Simulation summary

An O atom (bonded to 2 In and 2 Zn; 3.53 Å from the defect) at an O vacancy (charge 0; the missing O was bonded to 2 In, 1 Ga and 1 Zn; nearest metals In at 2.0 Å, In at 2.1 Å, Ga at 2.4 Å, Zn at 2.4 Å and In at 3.2 Å) in amorphous form of InGaZnO4 was studied in r2SCAN (remark: such values missed their lab check; a learned potential made the glass), where its ¹⁷O quadrupole coupling constant (C_Q) equals -2.49 MHz and its electric field gradient asymmetry parameter equals 0.66.